Simulation summary

We ran PET-OMAD-S (machine-learned potential) on RuPt2Ni in P4/mmm (-2.4% uniaxial strain along [110]) and found that its cell volume per atom is 13.4 Å³/atom.
When Si6CGe5 in P3m1 (-0.8% equibiaxial strain in (0001)) is calculated with PBE, the cell volume per atom is 19.9 Å³/atom.
We ran PBEsol on Cu4CdZnSn2S8 in P-42m (-0.5% equibiaxial strain in (001)) and found that its cell volume per atom is 20.0 Å³/atom.
We ran PBE on V2PBr in Amm2 (at 10 GPa) (remark: doubtful) and found that its cell volume per atom is 14.5 Å³/atom.